Calculated properties

| Compound | Symmetry | Case | Method | Remark | Result |
|---|---|---|---|---|---|
| Mg₃Pb₄S₇ | R3̄m, #166 | +2.25% uniaxial strain along [0001] | optB86b-vdW | - | N(E) within ~0.4 eV of EF 0.051 states/eV per atom |
| VW₂N₃ | P6̄2c, #190 | - | vdW-DF-cx | doubtful: it includes the strain energy of another functional's geometry | WN–VN mixing energy (P6̄m2 endmembers as reference) -78.35 meV atom⁻¹ |
| BaN₆ | Fddd, #70 | - | r2SCAN+D3(BJ) | without LO-TO splitting | highest Γ-point phonon frequency 2167 cm⁻¹ |
| NiPtF₆ | R3̄, #148 | +1.5% biaxial strain in the (10-10) plane, other dimensions held | GGA-PBEsol | - | lowest ω_opt(Γ) (< 0 if imaginary) 136.0 cm⁻¹ |